Task: estimate the r2SCAN+rVV10 result for a surface O atom (bonded to 3 Hf, and to Zr of the adsorbate; 1.4 Å below the adsorbate-free surface's top heavy atom) beside the adsorbed product of the step O-H* + Zr(NMe2)4 → O-Zr(NMe2)3* + HNMe2 on hydroxylated monoclinic (-111) HfO2 with surface densities of 2.3 × 10¹⁴ cm⁻² terminal OH, 2.3 × 10¹⁴ cm⁻² bridging OH and 2.3 × 10¹⁴ cm⁻² H2O (coverage 0.76 per nm²) (remark: the product may have lower forms).
Answer: shortest O-Hf bond distance 2.11 Å, max. O-Hf bond distance 2.57 Å and r(O_surf–Zr_ads) 2.24 Å